We ran HSE06 hybrid DFT on yttrium oxytelluride (space group I4/mmm, tetragonal) (under uniaxial strain of -0.8% in the [100] direction) and found that its volume is 19.0 Å³ per atom.

We ran WC on Cd2SeTe (space group I-42d) (at 2 GPa) and found that its volume is 29.7 Å³ per atom.

We ran rev-vdW-DF2 on TlHgFCl2 (space group P21/m, monoclinic) and found that its volume is 25.7 Å³ per atom.

When Li2SnGeSe3S (space group Cm, monoclinic) ((100) in-plane biaxial strain of +0.8%) is calculated with DFT (PBEsol), the volume is 22.9 Å³ per atom.